HfO2 [Pca21], N on O's site next to N on O's site, charge +1, spin 1/2, on the O site with 3 Hf at a mean 2.10 Å and the O site with 3 Hf at a mean 2.10 Å, about C1 symmetry, nucleus: Hf with 6 O at 2.04 to 2.25 Å and 1 N at 2.35 Å, 3.2 Å from the atom with the most spin
functional: DD-PBE0 on HSE06 geometries
remark: the electron may be partly the host's own; the isotropic part lacks core polarization
¹⁷⁷Hf isotropic hyperfine parameter a_iso: 78.9 MHz
axial part (A∥ − A_iso)/2 of the ¹⁷⁷Hf hyperfine tensor: 5.62 MHz